Simulation summary

Boltzmann equation in r²SCAN+U predicts that ZnMnSn2O6 (R3, #146) has a proportion of κ_lat due to intermode phonon tunnelling at 300 K (Boltzmann transport, r²SCAN+U) of 5.11 % and an average frequency-normalised phonon broadening at 300 K from r2SCAN+U Boltzmann transport calculations of 2.25 %.